{"compound": "gaseous TaOI", "system": "name: iodooxotantalum", "method": "ωB97M-V without VV10//ωB97X-D3(BJ)", "remark": "not checked against measurements; a ground state's spin is unsure", "orientationally averaged static electronic polarizability [Å3]": 14.0}
{"compound": "CsCl-type RhAl(110) capped with a thin melt-quenched TiN layer", "system": "layer coverage 44 nm⁻², mean over 2 configurations, surface supercell area 100 Å²", "method": "r2SCAN", "remark": "not checked against measurements; a learned potential made the layer; so thin a layer can crystallize, which makes the result depend on the cell; a wider cell would probably scatter more", "k∥-conserving fraction of electron reflection": 0.68, "interband reflection fraction for electrons": 0.21}
{"compound": "second activated complex formed as water breaks the Si–O bond of SiF3-OSiH3 (a cluster mimicking SiO2) with the help of H3PO4 in an aqueous medium", "system": "3 further explicit waters, etchant at 1 mol/L, associative path; at this point: H transfer", "method": "B3LYP-D4/C-PCM", "length of the Si–O bond to the leaving group [Å]": 1.669, "imaginary frequency (absolute value) [cm⁻¹]": 235}
{"compound": "(101) surface of α-cristobalite SiO2 with a single-silanol density of 4.9 nm⁻²", "system": "etch step (*O)3SiCl + H2O(g) → (*O)3Si(OH) + HCl(g) (H2O replacing Cl), computational cell spanning 1.63 nm² in the surface plane", "method": "r2SCAN+rVV10", "remark": "this method missed its lab check on barriers; a higher saddle may lie on the way", "forward barrier from the adsorbed state [eV]": 1.03, "barrier height relative to the separated reactants [eV]": 0.28, "transition-state energy relative to the adsorbed products [eV]": 0.93}